When Hf₄N₃O [Cmmm] is calculated with DFT-PBEsol, the cell volume per atom is 11 Å^3/atom.